rVV10 run on Ga2IBr (space group #12) finished: atomic volume = 35 A^3/atom
DFT (r2SCAN) run on Pt2AgAu5 (space group I4/mmm) finished: atomic volume = 17 A^3/atom
DFT (r2SCAN) run on Rb2MgCl4 (space group #139) finished: atomic volume = 29 A^3/atom
DFT-PBEsol run on MnFeO3 (space group #146) finished: atomic volume = 9 A^3/atom